DFT results

Q: What does DFT-PBE give for the $\mathrm{Au_{Pd}}$ defect in As2 Pd1 in #15 (1 in 18) (remark: doubtful: it includes the strain energy of another functional's geometry)?
A: The substitution energy E$_{sub}$ is 0.7 eV.